Calculated properties

Calculations on the reaction AlH3(N(CH3)3)* → AlH2(N(CH3)3)* + H* on Al-terminated θ-CuAl2(001) precovered with 6.2 I per nm² (1.46 nm² cell) with optB88-vdW//rev-vdW-DF2 (remark: the same calculation in rev-vdW-DF2 missed its lab check on clean surfaces' barriers; any barrier to entering the layer is left out) yield a transition-state level on the energy profile, with the gas-phase reactant as zero of -0.50 eV. With r2SCAN+rVV10//rev-vdW-DF2, we obtain for the reaction CH3CH2OH* → CH3CHOH* + H* on Ru(0001) precovered with 1.3 dmbd per nm² (1.59 nm² cell, dmbd: 2,3-dimethylbutadiene) (remark: the same calculation in rev-vdW-DF2 missed its lab check on clean surfaces' barriers; any barrier to entering the layer is left out) a transition-state level on the energy profile, with the gas-phase reactant as zero of -0.14 eV. With optB88-vdW//rev-vdW-DF2, we obtain for the reaction Rh(acac)3* → Rh(acac)2* + acac* on Rh(111) predosed with 1.3 acac per nm² (1.57 nm² cell, acac: acetylacetonate) (remark: the same calculation in rev-vdW-DF2 missed its lab check on clean surfaces' barriers; any barrier to entering the layer is left out; DFT didn't follow the whole path; further bonds break past the saddle) a transition-state level on the energy profile, with the gas-phase reactant as zero of -0.20 eV. With r2SCAN+rVV10//rev-vdW-DF2, we obtain for the reaction N2O* → N2* + O* on Mo(110) precovered with 2.3 acac per nm² (1.75 nm² cell, acac: acetylacetonate) (remark: the same calculation in rev-vdW-DF2 missed its lab check on clean surfaces' barriers; the layer has a lower arrangement that the search missed; the layer rearranges into a higher form than its reference, and a lower one may exist) a transition-state level on the energy profile, with the gas-phase reactant as zero of -3.03 eV.